At the SCAN level, NaMnCl3 (space group R-3) shows a highest spin moment of any atom of 4.520 Bohr magnetons.
According to DFT (PBEsol), LaAuGa2Al4 (space group P4/mmm) has an electronic DOS in a window of about ±0.4 eV centered on the Fermi energy of 0.264 states/eV per atom.